First-principles data

Calculations on largely disordered IrSc on top of a-HfSiO4, interfacial oxygen 4.5 nm⁻² with r²SCAN with HSE06 band edges (remark: a learned potential made the glass; doubtful) yield a Schottky barrier height for holes of 4.612 eV.